| Crystal | Symmetry | System | Theory | Remark | Result |
|---|---|---|---|---|---|
| Cd$_2$BeSe$_3$ | No. 156 | - | revM11 | - | theoretical minimum direct energy gap 6.299 eV |
| Ta$_2$ZrSi$_2$ | No. 127 | - | HSE06 | - | cell volume per atom 16.4 Å³/atom |
| InMgZr$_2$ | No. 65 | - | r²SCAN | - | cell volume per atom 21.9 Å³/atom |
| NaLi3Be2TeS3 | Cm | - | HSE06 | - | cell volume per atom 18.4 Å³/atom |
| M'-YTaO4 | P2/c | +3% shear strain between [010] and [100] | PBEsol | - | total energy per atom referenced to zero strain 2.476 meV per atom; shear stress 2.183 GPa |
| In2Al5N4As3 | Cm | on the lattice of In2Ga5N4As3 | PBEsol | - | D(E) averaged from about 0.4 eV below to about 0.4 eV above E$_F$ 0.109 states/eV per atom |
| Sn$_8$Ni$_2$AuPd | No. 139 | - | HSE06 | - | cell volume per atom 21.9 Å³/atom |
| Ni$_2$Cu$_3$Ru | No. 156 | - | PET-OMat-S (machine-learned potential) | - | Hill shear modulus 68.40 GPa; polycrystalline Young's modulus (Hill) 182.3 GPa; elastic constant C$_{11}$ 293.7 GPa; elastic constant C$_{12}$ 156.0 GPa; elastic constant C$_{13}$ 110.6 GPa; elastic constant C$_{33}$ 298.2 GPa |
| SnCa$_2$F$_8$ | No. 12 | +2.25% shear strain between [010] and [001] | DD-RSH-CAM | - | theoretical band gap 11.41 eV |
| YCo2P2 | I4/mmm | -2.4% biaxial strain in the (100) plane, other dimensions held | HSE06 | - | theoretical band gap 0.00 eV |
| In$_2$ScLa$_5$N$_2$ | No. 139 | - | PBEsol | - | cell volume per atom 24.5 Å³/atom |
| AlIn$_2$PAs$_2$ | No. 8 | - | rev-vdW-DF2 | - | theoretical minimum direct energy gap 0.447 eV |
| NbRb$_2$SeBr$_3$Cl$_2$ | No. 42 | - | PBEsol | doubtful | average high-frequency dielectric constant 4.188; n$_∞$ (orientational average) 2.046 |
| W3Mo5 | P-4m2 | on the lattice of Ta3Mo5 | LDA | doubtful: the average over energy may be far from the value at the Fermi level itself, and can even change the other way | D(E) averaged from about 0.2 eV below to about 0.2 eV above E$_F$ 0.599 states/eV per atom |
| ZrRuFeSi | Imm2 | - | AM05 | - | theoretical band gap 0.26 eV |
| AlNb$_4$SiC$_2$ | No. 187 | - | rSCAN | - | D(E) averaged from about 0.2 eV below to about 0.2 eV above E$_F$ 0.321 states/eV per atom |
| CaSc2B2O7 | R32 | at 2 GPa | HISS | - | theoretical minimum direct energy gap 7.139 eV |
| Bi$_2$PtNi | No. 164 | - | HSE06 | - | theoretical band gap 0.00 eV |
| Ag2CO3 | P21/m | +0.75% shear strain between [001] and [010] | HSE06 | - | theoretical minimum direct energy gap 2.808 eV; total energy per atom referenced to zero strain 0.029 meV per atom; shear stress 0.150 GPa |
| Sn$_2$AlGeC$_3$N | No. 6 | - | PBEsol | - | cell volume per atom 13.6 Å³/atom |
| NaAgZnS2 | P3m1 | - | BEEF-vdW | doubtful: the cell is unstable against strain in DFT | elastic constant C$_{11}$ 43.49 GPa; elastic constant C$_{12}$ 43.66 GPa; elastic constant C$_{13}$ 14.03 GPa; elastic constant C$_{33}$ 53.42 GPa; elastic constant C$_{44}$ 10.17 GPa |
| CuPtRuNb | No. 47 | - | LDA | - | ΔH$_f$ -0.34 eV atom⁻¹ |
| Al$_2$GaLuO$_6$ | No. 160 | - | RS-DDH | - | theoretical band gap 5.61 eV |
| BeSrSbH | No. 156 | -3% uniaxial strain along [0001] | PBEsol | - | cell volume per atom 18.1 Å³/atom |